Calculated properties

Formula  Space group  Functional  Remark  Result
brownmillerite-type Sr2Fe2O5  Ima2, orthorhombic  r2SCAN+U and HSE06  signs depend on the cell's orientation  piezoelectric charge constant (d15) -7.7 pC/N; piezoelectric charge constant (d24) -1.1 pC/N; piezoelectric charge constant (d31) -5.7 pC/N; piezoelectric charge constant (d32) 1.2 pC/N; piezoelectric charge constant (d33) 3.5 pC/N
Mn(SeO3)2  P21/c  r2SCAN+U and HSE06  -  low-frequency dielectric constant 9.7
wurtzstannite Cu2ZnSnS4  -  r2SCAN+SOC  The undoped crystal's own electrons and holes change the coefficient by 10 μV/K or more up to 10¹⁹ per cm³ at 600 K and up to 10²⁰ at 900 K, and the second set's often at heavier doping and lower temperature too. Those values, of which some even have their sign reversed, hang on the gap, and on giving electrons and holes the same relaxation time. r2SCAN usually makes a gap too narrow. HSE06 gives these bands a gap of 1.22 eV  intrinsic carrier concentration n_i at room temperature 3.4e+15 cm^-3; intrinsic carrier concentration n_i at T = 600 K 5.2e+17 cm^-3; intrinsic carrier concentration n_i at T = 900 K 4.1e+18 cm^-3
AgGaO2  Pna21  DFT-r2SCAN  By 300 K the gap moves by over half of itself, which is too much for a theory of second order  orientationally averaged clamped-ion permittivity 4.80; ⟨ε_static⟩ 10.2; average polar phonon energy 48 meV; average phonon energy ⟨ħω⟩ 37 meV